Within PBEsol+DMFT, neutral Au_Mg in Mg2MnAu9 (space group P4/mmm, No. 123) (24-atom cell) is found to have a largest screened d-shell local moment in the paramagnetic phase of 3.813 μ_B and a largest instantaneous d-shell moment m_inst of 3.886 μ_B. A (100)-oriented surface of Mg2Si (space group P4/nmm, No. 129) (8.3 Å film) was studied in r2SCAN+rVV10, where its workfunction equals 3.63 eV. Ca2AlBiO6 (space group P2_1/c, No. 14) was studied in HSE06, where its calculated E_LUMO − E_HOMO equals 3.225 eV. Within LDA, Ag7AuGe2Sb (space group Cm, No. 8) (remark: doubtful: it includes the strain energy of another functional's geometry) is found to have an enthalpy of formation of 0.09 eV atom⁻¹. ScSnO2 (space group R-3m, No. 166) was studied in PBEsol, where its C33 equals 315.3 GPa, its C44 equals 27.99 GPa, its VRH Poisson's ratio equals 0.311, its isotropic aggregate V_P equals 6.000 km s⁻¹, its speed of sound (shear waves, polycrystal) equals 3.143 km s⁻¹ and its elastic Debye temperature θ_D equals 427.3 K. Within PBEsol, In substituting for Si in HfNi2Si2 (space group I4/mmm) (1 in 10) is found to have a density of states N(E) averaged over approximately E_F ± 0.4 eV of 0.579 states/eV per atom. SrHOI (space group P6_3mc, No. 186) was studied in r²SCAN, where its hole conductivity effective mass (directional harmonic mean) equals 0.890 m_e. Within EAM (force field), a (001)-oriented surface of NiCu3 (space group Pmmn, No. 59) (12.9 Å film) is found to have an E_surf of 2.23 J m-2.